Calculated properties

crystal & space group & system & theory & remark & result & lab value \\
\hline
In$_{5}$GaN$_{6}$ & No. 157 & - & HSE06 hybrid DFT & - & computed direct gap E$_{g}$,dir 0.970 eV & - \\
cubic zinc monoselenide(110) & - & 5.9-Å-thick slab & revPBE & - & computed direct gap E$_{g}$,dir 2.167 eV & bulk ZnSe (zincblende, F-43m): band gap = 2.67 eV \\
rhombohedral Sb2Te3 & R-3m & neutral Sb vacancy, 35-atom cell & r²SCAN+D3(BJ) & doubtful & total spin magnetic moment of the cell 0.014 μ_B; maximum local spin moment 0.001 μ_B & - \\
W$_{5}$Mo$_{2}$(001) & No. 12 & 15.8-Å-thick slab & PET-OMat-S (machine-learned potential) & - & surface energy σ 3.22 J m-2 & - \\
Sn$_{2}$GeSi & No. 156 & - & DFT (PBEsol) & - & formation energy 0.12 eV per atom & - \\
NaSbTe2 & P3m1 & (11-20) surface, 7.8 Å film & PET-OMAD-S (machine-learned potential) & doubtful: the cells may differ in a second way, such as a distortion that only some of them made, so their differences needn't come from the stated change & surface energy σ 0.08 J m-2 & - \\
TiMoSSe3 & P3m1 & neutral Se vacancy (site 5 of 6), 36-atom cell, from the pure elements & PBE+D3(BJ) & - & E$_{f}$ 3.26 eV & - \\
Cd$_{8}$Te$_{3}$SSe$_{4}$ & No. 160 & - & DFT (PBEsol) & - & formation energy -0.48 eV per atom & - \\